Simulation summary

## LaRu2Cu2C (P4/mmm, no. 123)
DFT (LDA) results
remark: doubtful: it includes the strain energy of another functional's geometry
formation enthalpy: -0.04 eV atom⁻¹

## ordered CdS0.4Se0.6 (R3m, no. 160), +1% biaxial strain in the (0001) plane
DFT-PBEsol results
computed bandgap energy: 0.54 eV

## Ru2NiAl3 (P-3m1), +4.5% biaxial strain in the (0001) plane
DFT-r2SCAN results
εzz (z normal to the (0001) plane): -2.051 %

## SrIrGe2 (R-3m), +0.75% biaxial strain in the (0001) plane
DFT (LDA) results
computed bandgap energy: 0.00 eV

## nickel digermanide (Fm-3m, no. 225), on the lattice of NiSi2
WC results
computed bandgap energy: 0.00 eV

## Mg3N2 (R-3c)
DFT-r2SCAN results
formation enthalpy: -0.86 eV atom⁻¹
experimental value: Mg3N2 (Ia-3): formation enthalpy -461.2 kJ/mol (298 K)

## MnFeZn4 (P4/mmm, no. 123)
DFT-PBEsol results
mean density of states in a window of roughly ±0.2 eV centred on EF: 0.480 states/eV per atom
electron spin polarization in an energy window around EF: -17.37 %
maximum local spin moment: 2.654 μ_B

## Sn6SeTe5 (C2/m, no. 12)
DFT-PBEsol results
lowest zone-centre optic mode frequency (negative when imaginary): 12.84 cm-1

## Ta2Fe3Mn (R-3m, no. 166)
DFT-HSE06 results
lowest zone-centre optic mode frequency (negative when imaginary): 123.7 cm-1

## CoNi2Ga (P4/mmm, no. 123)
DFT-r2SCAN results
lattice parameter a: 3.609 Å
cell parameter along the c axis: 3.478 Å
ρ_calc: 9.017 g/cm³
mean NN distance: 2.506 Å
shortest bond length from Ni to its first coordination sphere: 2.506 Å
longest Ni–neighbour distance in the first coordination sphere: 2.552 Å

## TaTiMo3 (I4mm)
EAM (force field) results
stiffness matrix element C44: 101.4 GPa
Poisson's ratio (Hill): 0.307
polycrystalline longitudinal elastic wave velocity vl: 5.633 km s⁻¹
aggregate shear-wave velocity VS: 2.972 km s⁻¹
Debye characteristic temperature from elastic data: 389.9 K

## SrZnSb (P6_3/mmc, no. 194)
PET-OMAD-S (machine-learned potential) results
stiffness matrix element C44: 25.68 GPa
Poisson's ratio (Hill): 0.313
polycrystalline longitudinal elastic wave velocity vl: 3.425 km s⁻¹
aggregate shear-wave velocity VS: 1.786 km s⁻¹
Debye characteristic temperature from elastic data: 198.3 K

## Ca2NiPtGa (Imm2, no. 44)
DFT-r2SCAN results
lattice parameter a: 4.129 Å
b: 8.922 Å
cell parameter along the c axis: 5.463 Å
ρ_calc: 6.662 g/cm³
mean NN distance: 2.680 Å
shortest bond length from Ca to its first coordination sphere: 2.998 Å

## Au5In (P-6m2, no. 187)
r2SCAN+SOC results
formation enthalpy: 0.02 eV atom⁻¹

## Mn2Co4Al3In3 (I4/mmm)
MACE-MPA-0 (machine-learned potential) results
formation enthalpy: -0.09 eV atom⁻¹

## CaPd7 (Fm-3m, no. 225)
DFT-HSE06 results
compression modulus: 136 GPa

## BaSrTiSeS3 (P2_1, no. 4)
MACE-MPA-0 (machine-learned potential) results
compression modulus: 29 GPa

## ZrTi2O (Cmmm, no. 65)
r2SCAN+rVV10+SOC results
mean density of states in a window of roughly ±0.2 eV centred on EF: 0.559 states/eV per atom
average Fermi velocity: 3.172 10⁵ m/s

## Mg2Ni4AsP3 (Amm2, no. 38), +5.4% shear strain between [100] and [001]
DFT (LDA) results
computed bandgap energy: 0.00 eV

## Na2MgGeTe4 (I-4, no. 82)
DFT-PBEsol results
V/N: 33.5 Å3/atom

## ordered FeSi0.5Ge0.5 (P4/mmm, no. 123)
PET-OMat-S (machine-learned potential) results
V/N: 11.2 Å3/atom

## Cd2HgZn3S6 (P3m1), -2% biaxial strain in the (10-10) plane
DFT-r2SCAN results
computed bandgap energy: 1.29 eV

## GaInNAs (Pmn2_1, no. 31), -1% biaxial strain in the (001) plane
PET-OMat-S (machine-learned potential) results
ΔE vs. the undeformed cell: 1.444 meV atom⁻¹
⟨σ∥⟩ (tension positive): -1.196 GPa

## MnSeF (P3m1), +0.75% shear strain between [11-20] and [1-100]
r2SCAN+rVV10 results
mean NN distance: 2.267 Å
shortest bond length from F to its first coordination sphere: 2.150 Å
longest F–neighbour distance in the first coordination sphere: 2.171 Å